First-principles data

r²SCAN predicts that Na2CaOsH6 in R-3 has a magnetic moment per atom of 0.00 μB/atom. r2SCAN+rVV10 gives Ag1 Mg1 Na1 Te2 in No. 26 a magnetic moment per atom of 0.00 μB/atom. rev-vdW-DF2 gives YSeI in Pmmn a magnetic moment per atom of 0.00 μB/atom. r2SCAN+rVV10 predicts that As2 Mg5 Sb2 Sr1 in No. 164 has a magnetic moment per atom of 0.00 μB/atom. r²SCAN gives Bi1 O8 Sm1 V2 in No. 82 (remark: 4f moments left out) a magnetic moment per atom of 0.00 μB/atom. r²SCAN gives Ga1 Nb4 Sc1 Si3 in No. 4 a magnetic moment per atom of 0.00 μB/atom. HSE predicts that Sc2Te3 in R-3c has a magnetic moment per atom of 0.00 μB/atom. r²SCAN gives CaPtGe3 in I4mm a magnetic moment per atom of 0.00 μB/atom. r2SCAN+D4 predicts that Bi3 I7 S1 in No. 156 has a magnetic moment per atom of 0.00 μB/atom. r²SCAN gives Cu2Sb in I4/mmm a magnetic moment per atom of 0.00 μB/atom. r²SCAN predicts that CsK2Cu3P2 in R-3m has a magnetic moment per atom of 0.00 μB/atom. HSE predicts that LiSbSe2 in C2/c has a magnetic moment per atom of 0.00 μB/atom. r²SCAN gives C3 Nb4 in No. 221 a magnetic moment per atom of 0.00 μB/atom. r²SCAN predicts that Zr2MoC2P in R3m has a magnetic moment per atom of 0.00 μB/atom. r2SCAN+rVV10 gives Be2 Cl6 Zn1 in No. 72 a magnetic moment per atom of 0.00 μB/atom. r²SCAN gives Ga1 Hg3 in No. 221 a magnetic moment per atom of 0.00 μB/atom. vdW-DF-cx gives LiSbPoO6 in P312 a magnetic moment per atom of 0.00 μB/atom. r²SCAN predicts that HfMo2Al in Fm-3m has a magnetic moment per atom of 0.00 μB/atom. r2SCAN+rVV10 gives Ca3 Mg1 Pt2 in No. 11 a magnetic moment per atom of 0.00 μB/atom. r2SCAN+rVV10 gives KTa3S6 in P-62m a magnetic moment per atom of 0.05 μB/atom. r²SCAN gives N5 Na1 Ti1 Zr3 in No. 12 a magnetic moment per atom of 0.00 μB/atom. r2SCAN+rVV10 gives CsAgTe in P-6m2 a magnetic moment per atom of 0.00 μB/atom. GGA-PBEsol predicts that LuPd2CdSb2 in P-4m2 has a magnetic moment per atom of 0.00 μB/atom. r2SCAN+rVV10 gives Ag4I3Cl in Pm-3m a magnetic moment per atom of 0.00 μB/atom. r²SCAN gives As1 P1 Pa2 in No. 166 a magnetic moment per atom of 0.00 μB/atom. HSE predicts that Ga2O3 in P-3m1 has a magnetic moment per atom of 0.00 μB/atom. r2SCAN+rVV10 gives Ba3Cu2Si4 in P-62m a magnetic moment per atom of 0.00 μB/atom. r²SCAN gives Li5Ru2Al4 in R-3m a magnetic moment per atom of 0.00 μB/atom. GGA-PBE predicts that Cu1 Ir3 Li1 Zn1 in No. 174 has a magnetic moment per atom of 0.00 μB/atom. HSE gives stannous tungstate in No. 88 a magnetic moment per atom of 0.00 μB/atom. r2SCAN+rVV10 gives Cl1 Cs3 Ge2 Pt2 in No. 63 a magnetic moment per atom of 0.00 μB/atom. r2SCAN+rVV10 predicts that Ni2 Ta1 Te2 in No. 12 has a magnetic moment per atom of 0.00 μB/atom.